DFT results

Crystal, Symmetry, System, Functional, Strain energy [meV per atom], "σ (uniaxial, tension positive) [GPa]"
In2SbGaAlAs5, Cm, +4.5% uniaxial strain along [001], BEEF-vdW, 8.566, 2.262